{"compound": "SrMnAl11", "space_group": "C2/m", "method": "DFT (r2SCAN)", "average QTAIM charge of Sr [e]": 1.27, "average QTAIM charge of Mn [e]": -0.98, "average QTAIM charge of Al [e]": -0.03}